Calculations on the reaction SiH3CH3* → CH3* + SiH3* on Ni/Si-terminated NiSi(111) precovered with 1.9 dmap per nm² (1.54 nm² cell, dmap: 1-dimethylamino-2-propoxide) with rev-vdW-DF2 (remark: the layer has a lower arrangement that the search missed; a lower path, on which other bonds change too, may exist) yield a C-Si distance in the transition state (breaking bond) of 2.17 Å, a magnitude of the transition state's imaginary frequency (rigid slab) of 580 cm-1, a net Bader charge on the adsorbate in the transition state of -0.34 e and a zero-point correction to the forward barrier of -0.07 eV.